Computed values

| crystal | space group | case | functional | remark | result |
|---|---|---|---|---|---|
| KAuO2 | Cmcm | (100) surface, 4.3 Å film | WC | doubtful: it includes the strain energy of another functional's geometry | surface energy per unit area 0.20 J m⁻² |
| In2GaBP4 | #6 | neutral Ga_In defect (site 1 of 2), 32-atom cell, chemical potentials of the pure elements | DFT-LDA | doubtful: it includes the strain energy of another functional's geometry | formation energy E_f -0.35 eV |
| Mg2Al3GaO8 | #8 | - | DFT (r2SCAN) | - | atomic volume 9.6 A^3/atom |
| MgAg2SiS4 | I-42m | Bi substituting for Si, 1 in 4 | rSCAN | doubtful: it includes the strain energy of another functional's geometry | substitutional energy 2.70 eV |